Calculated properties

1. hydroxylated α-Al₂O₃(0001) surface with 15.3 bridging OH groups per nm², C atom (in a molecule with no bond to the surface; bonded to 2 H, O and C; one of 4 alike) of intact adsorbed Si(OEt)4, adsorption density 0.73 nm⁻²: r2SCAN ΔSCF on r2SCAN+rVV10 geometries (remark: its lab check passed, but had no case like this) C 1s BE (vs. E_vac of the adsorbate-free surface, one-point calibration to experiment) 291.15 eV
2. Si₀.₅Ge₀.₅(100) with all dimers as OH–Si–Ge–H, alternating in orientation along the row, C atom (in C2H4; bonded to 2 H and C, and to Ge of the surface) of reacted C2H4 (inserted into a surface Ge-Si bond), adsorption density 0.82 nm⁻²: PBEsol ΔSCF on r2SCAN+rVV10 geometries (remark: one random arrangement of the alloy; other products may be lower) C 1s BE (vs. E_vac of the adsorbate-free surface, one-point calibration to experiment) 288.60 eV
3. dimerized Ge(100) (2×1) with a monolayer of H, one on each dimer atom, C atom (in CH3; bonded to 3 H, and to Ge of the surface) of reacted GaMe3 (split into C2H6Ga (on Ge) and CH3 (on Ge)), adsorption density 0.78 nm⁻²: HSE06 ΔSCF on r2SCAN+rVV10 geometries (remark: its lab check passed, but had no case like this; other products may be lower) C 1s BE (vs. E_vac of the adsorbate-free surface, one-point calibration to experiment) 289.04 eV
4. hydroxylated (111)-oriented slab of bixbyite In₂O₃ with 3.4 bridged OH groups per nm², C atom (in C9H17N2Zr; bonded to H, 2 C and Zr; one of 5 alike) of the adsorbed product of the step O-H* + ZrCp(NMe2)3 → O-Zr(C5H5)(NMe2)2* + HNMe2, adsorption density 0.56 nm⁻²: HSE06 ΔSCF on r2SCAN+rVV10 geometries (remark: its lab check passed, but had no case like this; the product may have lower forms) C 1s BE (vs. E_vac of the adsorbate-free surface, one-point calibration to experiment) 289.62 eV
5. bare m-HfO₂(1̄11) surface, C atom (bonded to 3 H and C) of intact adsorbed BuSH, adsorption density 0.76 nm⁻²: HSE06 ΔSCF on r2SCAN+rVV10 geometries (remark: its lab check passed, but had no case like this) C 1s BE (vs. E_vac of the adsorbate-free surface, one-point calibration to experiment) 289.78 eV
6. clean (100) facet of the cubic polymorph of TaN (distorted structure), C atom (bonded to 2 F and C, and to Ta of the surface; C-F 1.38 to 1.42 Å, C-C 1.53 Å, C-surface Ta 2.27 Å) of intact adsorbed hexafluorobutadiene, adsorption density 0.65 nm⁻²: r2SCAN ΔSCF on r2SCAN+rVV10 geometries (remark: its lab check passed, but had no case like this; the thin slab distorts; the surface is metastable, as it has a lower form; the slab is probably too thin, so it may be 0.4 eV off; at best metastable, as a reacted form is lower) EB(C 1s) (EF = 0, calibrated to one experimental line) 288.25 eV
7. bare Ta(110), C atom (in CH3; bonded to 3 H, and to 3 Ta of the surface; one of 2 alike) of reacted InMe3 (split into CH3In (on Ta) and 2 × CH3 (on Ta)), coverage 0.81 per nm²: RPBE ΔSCF on r2SCAN+rVV10 geometries (remark: its lab check passed, but had no case like this; other products may be lower) EB(C 1s) (EF = 0, calibrated to one experimental line) 284.20 eV
8. silanol-terminated SiO₂ (α-cristobalite, (101) face) with 4.9 single ≡Si–OH sites per nm², C atom (in C5H7NiO2; bonded to 3 H and C; one of 2 alike) of the adsorbed product of the step O-H* + Ni(acac)2 → O-Ni(acac)* + Hacac, adsorption density 0.61 nm⁻²: PBEsol ΔSCF on r2SCAN+rVV10 geometries (remark: its lab check passed, but had no case like this; the product may have lower forms) C 1s BE (vs. E_vac of the adsorbate-free surface, one-point calibration to experiment) 290.71 eV
9. Ru(0001)-(1×1)-H with H in all fcc hollows, C atom (bonded to 3 H and N; one of 2 alike) of intact adsorbed SiH3(NMe2), adsorption density 0.99 nm⁻²: PBEsol ΔSCF on r2SCAN+rVV10 geometries (remark: its lab check passed, but had no case like this) EB(C 1s) (EF = 0, calibrated to one experimental line) 285.60 eV
10. pristine Pt(111), C atom (in C9H15Pt; bonded to 3 C and Pt) of the adsorbed product of the step Pt(MeCp)Me3 → C9H15Pt* + H* (Pt(MeCp)Me3 dissociates at a C-H bond of the ring's methyl), adsorption density 0.94 nm⁻²: r2SCAN ΔSCF on r2SCAN+rVV10 geometries (remark: its lab check passed, but had no case like this; the program warned about the relaxation's electronic state; the product may have lower forms) EB(C 1s) (EF = 0, calibrated to one experimental line) 284.60 eV
11. bare m-ZrO₂(001) surface, C atom (in C3H9Si; bonded to 3 H and Si; one of 3 alike) of reacted SiMe3Cl (split into C3H9Si (on O) and Cl (on Zr)), adsorption density 0.93 nm⁻²: PBEsol ΔSCF on r2SCAN+rVV10 geometries (remark: its lab check passed, but had no case like this; the surface is metastable, as it has a lower form; other products may be lower) C 1s BE (vs. E_vac of the adsorbate-free surface, one-point calibration to experiment) 289.28 eV
12. bare (100) face of diamond, reconstructed 2×1 with symmetric dimers, C atom (in CH2AlCl; bonded to 2 H and Al, and to C of the surface) of reacted AlMe2Cl (split into CH2AlCl (on C), CH3 (on C) and H (on C)), adsorption density 0.99 nm⁻²: PBEsol ΔSCF on r2SCAN+rVV10 geometries (remark: its lab check passed, but had no case like this; other products may be lower) C 1s BE (vs. E_vac of the adsorbate-free surface, one-point calibration to experiment) 289.38 eV, carbon 1s core-electron binding energy shift (ΔCEBE) from the same level in the substrate -1.68 eV